Within HSE06 hybrid DFT, In2Zr3Te6 (space group C2/m) is found to have a calculated band gap E$_g$ of 0.00 eV.

Al$_5$As$_3$Se$_3$ (space group Cm) was studied in G0W0 with spin-orbit coupling, where its calculated band gap E$_g$ equals 2.65 eV.

Within HSE06 hybrid DFT, SrCa15Bi32O64 (space group C2/m) is found to have a calculated band gap E$_g$ of 2.86 eV.

Nd$_3$FeO$_6$ (space group Cmc2$_1$) was studied in HSE06 hybrid DFT (remark: 4f levels left out), where its calculated band gap E$_g$ equals 4.29 eV.